First-principles data

| Compound | Symmetry | System | Method | Remark | Result |
|---|---|---|---|---|---|
| rhombohedral In2B5N6P | R3m | - | DFT-r2SCAN | without LO-TO splitting | ω_max(Γ) 1267 cm⁻¹ |
| hexagonal scandium oxide Sc2O3 | P6_3/mmc | on the lattice of In2O3 | DFT-PBEsol | doubtful: two programs disagree under PBEsol | lowest zone-center optical phonon frequency (negative if imaginary) -27.82 cm⁻¹ |
| MnAlPb | I4mm | - | DFT-r2SCAN | doubtful: it relaxed to a cell whose proportions differ from the given one's by over 8% | lowest zone-center optical phonon frequency (negative if imaginary) 53.04 cm⁻¹ |
| tetragonal Cu2MgGeSe4 | I-42m | +3% uniaxial strain along [001] | DFT-PBEsol | - | elastic strain energy 2.474 meV atom⁻¹; uniaxial stress (tension positive) 1.214 GPa |